Formula, Case, Theory, Remark, Ground-state intrinsic atomic orbital (IAO) charge on the silicon atom [e]
SiO2 on the (001) surface of Si0.5Ge0.5 constrained in plane to the silicon lattice, "Si atom (bonded to 2 Si at 2.31 to 2.34 Å and 1 Ge at 2.44 Å; 0.0 Å from the defect's centre; 0.7 Å into the Si0.5Ge0.5 from the interface) at a Si dangling bond (backed by two Si and one Ge, a centre of the Pb family) (charge -1; 0.7 Å into the Si0.5Ge0.5 from the interface) in a stack", HSE06 hybrid DFT, one small model of the interface; the alloy is an ordered stand-in, -0.28
SiO2 on Si(001), "Si atom (bonded to 1 F at 1.61 Å and 3 Si at 2.34 to 2.42 Å; bonded to the added F; 0.7 Å into the Si from the interface) at a Si dangling bond (backed by three Si, a model of the Pb1 centre) with added F (charge 0; at the interface) in a stack", HSE06 hybrid DFT, one small model of the interface, 0.54
Si(001)–HfSiO4 interface, Si atom (bonded to 1 O at 1.78 Å and 2 Si at 2.36 to 2.37 Å; 0.0 Å from the defect's centre; 0.3 Å into the Si from the interface) at a Si dangling bond (backed by two Si and one O) (charge -1; 0.3 Å into the Si from the interface) in a stack, HSE06 hybrid DFT, one small model of the interface, 0.11
SiO2 on the {0001} faces of 4H-SiC, Si atom (bonded to 3 O at 1.63 to 1.64 Å and 1 Si at 2.41 Å; 1.4 Å from the defect's centre; 2.6 Å into the amorphous SiO2 from the interface at the Si face (0001) of 4H-SiC) at an O vacancy (charge 0; 2.7 Å into the amorphous SiO2 from the interface at the Si face (0001) of 4H-SiC) in a stack, HSE06 hybrid DFT, one small model of the interface, 1.38